First-principles data

rev-vdW-DF2//r2SCAN+rVV10 run on EtSH adsorbed on GaN(0001), with three F for every four top Ga atoms, molecular adsorption, coverage 0.95 nm⁻² (remark: not checked against measurements; the slab has an unscreened polarization field; a bond of the surface opens) finished: adsorption energy E_ads (negative = exothermic) = -1.68 eV